First-principles data

WSiC2 (P3m1, No. 156), Si-site Al (site 2 of 2), sublattice concentration 1/8; DFT-LDA (remark: doubtful: it includes the strain energy of another functional's geometry); substitutional energy 0.66 eV
W3MoO12 (Amm2, No. 38), O-site Cl (site 4 of 5), sublattice concentration 1/24; DFT (PBEsol); substitutional energy 2.08 eV
C15 HfW2 (Fd-3m, No. 227), Hf-site Ti, sublattice concentration 1/8; DFT (PBE); substitutional energy 0.64 eV
PtNiAl3 (P3m1, No. 156), Ni-site Ga, sublattice concentration 1/6; SCAN (remark: doubtful: it includes the strain energy of another functional's geometry); substitutional energy 1.75 eV
NiO (nickel oxide) (R-3m, No. 166), Ni-site Cu, sublattice concentration 1/14; DFT (PBEsol); substitutional energy 0.47 eV
InAlAsSb (P3m1, No. 156), In-site Pb, sublattice concentration 1/9; SevenNet-l3i5 (machine-learned potential); substitutional energy 0.63 eV
Mo4SSeTe6 (Pm, No. 6), Mo-site In (site 1 of 4), sublattice concentration 1/8; DFT-LDA (remark: doubtful: it includes the strain energy of another functional's geometry); substitutional energy 2.28 eV
InGa3As2Sb2 (P3m1), Mg substituting for Ga (site 3 of 3), under +1.6% of biaxial strain in the (0001) plane, 1 in 12; r2SCAN meta-GGA (remark: doubtful); substitutional energy -0.49 eV
Ga7AlAs8 (Pm, No. 6), As-site N (site 1 of 6), sublattice concentration 1/16; DFT (PBEsol); substitutional energy 0.78 eV
MgZn2O3 (P21, No. 4), Mg-site La, sublattice concentration 1/4; DFT (PBEsol) (remark: doubtful: it includes the strain energy of another functional's geometry); substitutional energy 0.25 eV
fluorite-type AuGa2, Ga-site Hg, sublattice concentration 1/16; DFT (PBEsol); substitutional energy 0.64 eV
tetragonal tungsten disilicide, W-site Zr, sublattice concentration 1/9; DFT (PBE); substitutional energy 0.16 eV
Hf2TiN3 (C2/m, No. 12), N-site Cl (site 2 of 2), sublattice concentration 1/15; MACE-MPA-0 (machine-learned potential); substitutional energy 4.38 eV
GeSi9 (Cm, No. 8), Si-site P (site 6 of 9), sublattice concentration 1/27; DFT (PBE); substitutional energy 0.26 eV
FeVO4 (iron vanadate) (Cmcm, No. 63), vanadium-site Mo, sublattice concentration 1/6; vdW-DF-cx (remark: not the ground state; doubtful: it includes the strain energy of another functional's geometry); substitutional energy 1.01 eV
h-scandium nitride (P63/mmc, No. 194), N-site Sb, sublattice concentration 1/16; r²SCAN+D3(BJ); substitutional energy 8.01 eV